Computed values

HSE06@PBE run on ordered InSe₀.₅S₀.₅, 2D sheet, double layer, interlayer rotation 180°, S at the Se top site (remark: doubtful) finished: CBM depth below vacuum = 4.11 eV
vdW-DF2 run on ordered Sn₀.₅Ge₀.₅Te, 2D sheet (remark: doubtful) finished: CBM depth below vacuum = 4.33 eV